First-principles data

Within r2SCAN+rVV10, one Co atom on free-standing pristine graphene, at 6% biaxial tension (where it lands, in a periodic sheet of 72 atoms) is found to have a Φ (atom side) of 4.06 eV. Within BEEF-vdW on rescaled rev-vdW-DF2 geometries, a single indium solute atom on a substitutional site 1.2 Å below the (110) surface of rhodium (remark: the same calculation in rev-vdW-DF2 missed its lab check on pure metals) is found to have a substitutional impurity formation energy (μ_In set by gaseous InH3 minus 3/2 H2, μ_Rh by bulk solid Rh) of -2.83 eV and an impurity segregation energy, E(this site) − E(same site type 5.2 Å deep) of -0.51 eV. Within transition-state theory on r2SCAN+rVV10, butylphosphonic acid adsorbed on hydroxylated monoclinic ZrO2(-111) with 4.5 bridging OH nm⁻² (supercell area of 1.33 nm²) (remark: not checked against measurements; includes a rearrangement of the surface) is found to have an Arrhenius activation energy Ea,des for desorption of the intact molecule, T = 250 °C of 2.46 eV, a log10 of the desorption prefactor of the molecularly adsorbed species in s⁻¹ at 250 °C of 20.4, a log10 of the molecular desorption rate constant in s⁻¹ at 150 °C of -8.8, a log10 of the molecular desorption rate constant in s⁻¹ at 250 °C of -3.2, a log10 of the molecular desorption rate constant in s⁻¹ at 350 °C of 0.6 and a log10 of the molecular desorption rate constant in s⁻¹ at 450 °C of 3.3. Within rev-vdW-DF2, a 5-atom iridium cluster on the α-cristobalite SiO2(101) surface functionalized with 4.9 Si-CH3 groups/nm² (most stable configuration found, no reaction with the surface) (remark: the same calculation in r2SCAN+rVV10 missed its lab check; rests on an intact structure that is metastable against reacting with the surface) is found to have a per-atom dissociation energy of the supported cluster into isolated adatoms of 3.72 eV, an E_detach (one atom to an isolated adatom) of 4.09 eV, a ΔE per atom relative to bulk metal of 3.53 eV, a binding energy per atom relative to free atoms (positive = bound) of 4.18 eV and a dissociation energy into adsorbed 3-atom and 2-atom clusters of 4.40 eV. a vacant O site with 2 of the surrounding O atoms replaced by 2 N near the SiO2/InGaZnO4 interface (both amorphous, model 2) (depth in a-InGaZnO4 = 2.3 Å, relative to interface 1) was studied in hybrid DFT (HSE06) (remark: one site in one model; a metastable level; the defect moves or rebonds away from this site; includes a wider rearrangement of the stack; this method missed its lab check), where its (+1/0) charge transition level above the a-InGaZnO4 VBM equals 1.16 eV. the aqueous cleavage of the Si-O bond of SiH(OH)2-OSiH3 (a cluster model of hydrogen silsesquioxane) by water (3 further explicit waters, in pure water, associative path) was studied in LC-ωPBE-D3(BJ)/SMD//B3LYP-D4 (remark: this method missed its lab check), where its ΔG of the reactant complex vs. separated reactants (25 °C) equals 12.8 kJ mol⁻¹, its Gibbs free energy change for forming the intermediate adduct from the separated reactants at 25 °C equals 81.3 kJ mol⁻¹ and its relative free energy of the product complex (PC) at 25 °C, with the sum of the isolated reactants set to zero equals 23.5 kJ mol⁻¹. An O atom (bonded to 2 In and 1 Zn; 2.84 Å from the defect) at interstitial H (charge +1; as a hydroxyl; nearest metals Ga at 2.3 Å, Zn at 2.6 Å, Zn at 2.7 Å, Ga at 2.9 Å and In at 3.1 Å) in a-InGaZnO4 at a low density of 5.53 g/cm³ was studied in DFT (r2SCAN) (remark: not checked against measurements; a learned potential made the glass; without the cell's charged background, about 0.2 eV higher per unit of positive charge; with the core hole its sign may differ), where its initial-state O 1s binding energy relative to the average for oxygen in the defect-free film equals -0.26 eV and its initial-state O 1s core-level binding energy shift relative to the same atom in the defect-free structure equals 0.23 eV. Within DFT-PBEsol, Ge in Fd-3m (in biaxial tension in (111), equal strains in the plane, free along its normal) is found to have a mean in-plane Cauchy stress at a biaxial strain of 24% of 11.7 GPa.